First-principles data

When Au2Ga2Se3Te (#5) is calculated with HSE06, the average distance from the Au site to its 4 nearest neighbors is 2.708 Å.
We ran r2SCAN+rVV10 on B5PAsSb3 (#160) and found that its enthalpy of formation is 0.18 eV/atom.